{"formula": "α-Ga2O3", "sg": "R-3c", "case": "silicon interstitial (Si_i), charge state +4, free-carrier scattering neglected, directionally averaged", "xc": "PBEsol (partly with r2SCAN force constants) + T-matrix and Boltzmann transport", "remark": "the same calculation in r2SCAN missed its lab check on dopants that give free carriers; the defect's scattering is probably a little low", "defect concentration at which κ_latt(300 K) is 10% below its defect-free value [per cm³]": 2.3e+19, "defect concentration at which κ_latt(300 K) is 50% below its defect-free value [per cm³]": 3.8e+20}
{"formula": "zinc-blende InAs", "sg": "F-43m", "case": "H on As's site, neutral, H relaxed off the site, like an interstitial beside a vacancy", "xc": "r2SCAN + T-matrix and Boltzmann transport", "remark": "this method missed its lab check; the host's gap nearly or wholly closes in this functional", "defect concentration at which κ_latt(300 K) is 10% below its defect-free value [per cm³]": 3.4e+18, "defect concentration at which κ_latt(300 K) is 50% below its defect-free value [per cm³]": 5.6e+19}